{"compound": "TaNb2W3", "space_group": "#123", "method": "OFR2", "cell volume per atom [A^3/atom]": 17}
{"compound": "YHfZn4", "space_group": "#123", "system": "lattice parameters set to YHfCu4 values", "method": "DFT-r2SCAN", "density of states within about 0.2 eV of the Fermi energy [states/eV per atom]": 0.745, "polarization-averaged intraband plasma energy [eV]": 4.141, "ħω_p,ab [eV]": 3.667, "ħω_p,c [eV]": 4.953, "product of resistivity and electron mean free path, averaged over directions [10⁻¹⁶ Ω m²]": 12.08, "product of resistivity and electron mean free path in the ab plane [10⁻¹⁶ Ω m²]": 14.51}
{"compound": "Ba3SrZn4In4", "space_group": "Pm", "method": "PET-OMAD-S (machine-learned potential)", "speed of sound (shear waves, polycrystal) [km/s]": 1.704, "ΘD (elastic) [K]": 187.4}
{"compound": "Li2ZnSiSe4", "space_group": "#82", "method": "DFT-r2SCAN", "softest optical mode frequency at q = 0 (negative if unstable) [cm⁻¹]": 70.62}
{"compound": "LaCu4In", "space_group": "F-43m", "method": "WC", "Hill shear modulus [GPa]": 40.37, "Hill Young's modulus EH [GPa]": 107.4, "single-crystal elastic constant C11 [GPa]": 146.1, "single-crystal elastic constant C12 [GPa]": 84.62, "single-crystal elastic constant C44 [GPa]": 48.46, "Poisson's ratio (Hill)": 0.330}
{"compound": "In3Al3P2Sb4", "space_group": "#156", "method": "DFT-PBEsol", "cell volume per atom [A^3/atom]": 29}
{"compound": "Li2PdF3Cl", "space_group": "#38", "method": "r²SCAN+D3(BJ)-ATM", "heat of formation [eV/atom]": -2.1}
{"compound": "HfCoNiSi3", "space_group": "#160", "system": "(0001) plane strained biaxially by +1%, remaining dimensions unchanged", "method": "PET-OMAD-S (machine-learned potential)", "energy relative to the unstrained structure [meV atom⁻¹]": 2.992, "half-trace of the in-plane stress tensor (compression negative) [GPa]": 3.319}
{"compound": "Fe2CoGe", "space_group": "P4/mmm", "system": "-1% biaxial strain in the (100) plane", "method": "DFT-r2SCAN", "softest optical mode frequency at q = 0 (negative if unstable) [cm⁻¹]": 166.5}
{"compound": "ZnAgIn2Al6", "space_group": "Amm2", "method": "DFT-PBEsol", "cell volume per atom [A^3/atom]": 19}
{"compound": "NiAs-type NbS", "space_group": "P63/mmc", "system": "+2% uniaxial strain along [1-100]", "method": "DFT-HSE06", "softest optical mode frequency at q = 0 (negative if unstable) [cm⁻¹]": 147.7}
{"compound": "YInCu2O4", "space_group": "#166", "system": "SL with (m, n) = (2, 2)", "method": "SG4", "cell volume per atom [A^3/atom]": 14}
{"compound": "TiTaCuC", "space_group": "#160", "method": "DFT-r2SCAN", "density of states within about 0.2 eV of the Fermi energy [states/eV per atom]": 0.456, "⟨vF⟩ [10⁵ m/s]": 2.633, "polarization-averaged intraband plasma energy [eV]": 2.600, "ħω_p,ab [eV]": 2.887, "ħω_p,c [eV]": 1.902, "product of resistivity and electron mean free path, averaged over directions [10⁻¹⁶ Ω m²]": 22.45}
{"compound": "LaZn2Al2", "space_group": "#139", "method": "r²SCAN-L", "computed energy band gap [eV]": 0.0}
{"compound": "K2ThSnSe4", "space_group": "#10", "method": "DFT-r2SCAN", "mean nearest-neighbour (NN) distance of selenium for a coordination number of 6 [Å]": 3.165}
{"compound": "ZrSn2S3Se3", "space_group": "#156", "system": "under biaxial strain of -0.5% in the (0001) plane", "method": "DFT (LDA)", "energy relative to the unstrained structure [meV atom⁻¹]": 0.560, "half-trace of the in-plane stress tensor (compression negative) [GPa]": -0.742}
{"compound": "Zr2InAl", "space_group": "P4/mmm", "system": "+0.5% biaxial strain in the (100) plane", "method": "DFT (LDA)", "softest optical mode frequency at q = 0 (negative if unstable) [cm⁻¹]": 102.6}
{"compound": "Pb5SSe4", "space_group": "#160", "system": "lattice parameters set to Hg5SSe4 values", "method": "DFT-PBEsol", "softest optical mode frequency at q = 0 (negative if unstable) [cm⁻¹]": -49.29}
{"compound": "CdZn2Se3", "space_group": "#44", "system": "at a pressure of 4 GPa", "method": "DFT-HSE06", "computed energy band gap [eV]": 2.2}
{"compound": "IrAl5", "space_group": "#47", "system": "under biaxial strain of +0.8% in the (010) plane", "method": "DFT-r2SCAN", "remark": "without LO-TO splitting", "highest Γ-point phonon frequency [cm⁻¹]": 405}
{"compound": "Al2AsSb", "space_group": "#156", "system": "under biaxial strain of -1.2% in the (10-10) plane", "method": "DFT-PBEsol", "energy relative to the unstrained structure [meV atom⁻¹]": 2.980, "half-trace of the in-plane stress tensor (compression negative) [GPa]": -1.511}
{"compound": "LuBr2Cl", "space_group": "P1", "method": "r²SCAN+rVV10", "softest optical mode frequency at q = 0 (negative if unstable) [cm⁻¹]": 50.74}
{"compound": "LiScTe2", "space_group": "#164", "method": "DFT-r2SCAN", "crystallographic density Dx [g/cm^3]": 4.902, "avg. NN distance rNN [Å]": 2.952, "cell parameter a [Å]": 4.150, "length of lattice vector c [Å]": 6.974, "average distance from the Te site to its 6 nearest neighbors [Å]": 2.964}
{"compound": "AsTaO4", "space_group": "#88", "method": "DFT-PBEsol", "computed energy band gap [eV]": 2.0}
{"compound": "CrCu4In", "space_group": "#216", "method": "DFT-r2SCAN", "cell volume per atom [A^3/atom]": 14}
{"compound": "La2BiO3", "space_group": "#12", "method": "DFT-PBEsol", "density of states within about 0.4 eV of the Fermi energy [states/eV per atom]": 0.315, "highest Γ-point phonon frequency of the simulation cell [cm⁻¹]": 532.6}
{"compound": "ZrAl2Si", "space_group": "#139", "method": "HISS+SOC", "computed energy band gap [eV]": 0.0}
{"compound": "K2NaLiCu4Se4", "space_group": "#12", "method": "DFT-r2SCAN", "cell volume per atom [A^3/atom]": 21}
{"compound": "CdPbF6", "space_group": "R-3", "method": "SevenNet-l3i5 (machine-learned potential)", "cell volume per atom [A^3/atom]": 13}
{"compound": "CsK2Cl3", "space_group": "#164", "system": "lattice parameters set to CsK2Br3 values", "method": "DFT-PBEsol", "remark": "without LO-TO splitting", "highest Γ-point phonon frequency [cm⁻¹]": 148}
{"compound": "CsLuO2", "space_group": "P63/mmc", "system": "on the lattice of RbLuO2", "method": "DFT-PBEsol", "computed energy band gap [eV]": 2.4}
{"compound": "FrCsAgInCl6", "space_group": "#216", "method": "WC", "remark": "doubtful: it includes the strain energy of another functional's geometry", "E_mix (ref. Fr2AgInCl6 and Cs2AgInCl6, both Fm-3m) [meV atom⁻¹]": 0.151}